Simulation summary

crystal; symmetry; system; method; E_form [eV]
Ba₃N; P3̄1m; V_Ba (q = 0) defect, 24-atom cell, Ba-rich; r2SCAN meta-GGA; 0.89
ordered MoS₁.₅Se₀.₅; P3m1; Moᵢ (q = 0) defect, 24-atom cell, from the pure elements; rev-vdW-DF2; 2.80
ordered W₀.₂Mo₀.₈C; Amm2; W_Mo (q = 0) defect (site 2 of 2), 30-atom cell, from the pure elements; SevenNet-l3i5 (machine-learned potential); -0.08
ZnS; I4̄m2; V_Zn (q = 0) defect, under -1% of biaxial strain in the (001) plane, 32-atom cell, S-rich; DFT (PBEsol); 2.38